Calculated properties

compound & symmetry & case & functional & remark & result \\
\hline
InGaPSb & P3m1 & S substituting for P, 1 in 9 & HSE06 & - & calculated widest gap near the Fermi level 0.283 eV; calculated gap between filled and empty levels 0.000 eV \\
Ga3NPAs & P3m1 & point defect V_Ga[0] (site 4 of 6), 36-atom cell & HSE06 & doubtful & net spin moment of the cell 1 μB \\
(10-10)-oriented BaLa2Se3 surface & P-3m1 & 7.5 Å film & PET-MAD-S 1.6 (machine-learned potential) & - & surface energy 1.15 J/m2 \\
Bi2TaNbO8 & P2 & - & PBEsol & - & onset of strong absorption (10 per μm) 3.070 eV; reflectance at 589 nm 23.52 %; refractive index at 589 nm 2.883; extinction coefficient at 589 nm 0.000; refractive index at 193 nm 2.122; extinction coefficient at 193 nm 1.781 \\
Si6C & R3m & point defect Ge_C (site 1 of 2), 1 in 8 & AM05 & - & density of states within about 0.4 eV of the Fermi level 0.085 states/eV per atom \\
ScRhAu2 & I4/mmm & Hf substituting for Sc, 1 in 9 & PBEsol & - & substitution energy -0.16 eV \\
Hf3Ti2W3C4 & P3m1 & - & HSE06 & - & density of states within about 0.4 eV of the Fermi level 0.552 states/eV per atom \\
ZrNb2N3 & P-6m2 & point defect V_N[0] (site 2 of 3), 48-atom cell & PBEsol & - & density of states within about 0.4 eV of the Fermi level 0.364 states/eV per atom \\
MnPd6Bi & P4/mmm & - & PBEsol+DMFT & - & calculated band gap 0.00 eV \\
Nb3V3CoRh & R3 & - & HSE06 & - & volume 14.5 Å³/atom \\
Ca2Pt6Pd2P & Cm & Ag substituting for Pt (8-fold site), 1 in 18 & HSE12s & - & density of states within about 0.4 eV of the Fermi level 0.350 states/eV per atom \\
Mg5Ag4Zn & P4/mmm & - & r2SCAN & - & calculated band gap 0.00 eV \\
(110)-oriented Hf2MoRu surface & P4/mmm & 6.8 Å film & HSEsol & - & density of states within about 0.2 eV of the Fermi level 0.825 states/eV per atom \\
Cu4In3Sn3Bi2 & Cm & - & PBEsol & - & density of states within about 0.4 eV of the Fermi level 0.382 states/eV per atom \\
(101)-oriented Y8InSe4 surface & I4/m & 7.5 Å film & r2SCAN & - & mean distance to the nearest neighbour 2.823 Å; distance between the film's outermost nuclei 6.585 Å; shortest distance between two atoms 2.674 Å \\
Ni11AsSi4 & P4/mmm & middle pair & LDA & - & density of states within about 0.4 eV of the Fermi level 0.646 states/eV per atom \\
MgZrPtPd & F-43m & point defect In_Mg, 1 in 8 & PET-OMat-S (machine-learned potential) & - & substitution energy 0.34 eV \\
(100)-oriented LaY4P5 surface & Immm & 8.0 Å film & r2SCAN & - & calculated smallest direct gap 0.183 eV \\
aluminum (Al) & P4_132 & point defect Ge_Al (site 1 of 2), 1 in 40 & r²SCAN-L & doubtful & density of states within about 0.4 eV of the Fermi level 0.389 states/eV per atom \\
ScPdCuSn & F-43m & point defect H_i[0], 32-atom cell, from the pure elements & vdW-DF2 & doubtful: it includes the strain energy of another functional's geometry & formation energy 1.04 eV \\
Rb2KAu3Bi2 & R-3m & neutral Bi interstitial, 32-atom cell, from the pure elements & LAK & doubtful: it includes the strain energy of another functional's geometry & formation energy 2.31 eV \\
Be2Zn2Te3S & Cm & - & PET-OMat-S (machine-learned potential) & - & formation energy -0.44 eV/atom \\
Heusler TiCo2Al & Fm-3m & point defect Mo_Co, 1 in 16 & r2SCAN & doubtful & density of states within about 0.4 eV of the Fermi level 0.381 states/eV per atom; spin polarisation near the Fermi level 51.00 %; net spin moment of the cell 5.005 μB; largest spin moment on one atom 0.960 μB \\
CaPuO4 & R-3m & (11-20) surface, 5.8 Å film & PBEsol+U & doubtful: it includes the strain energy of another functional's geometry & surface energy 0.83 J/m2 \\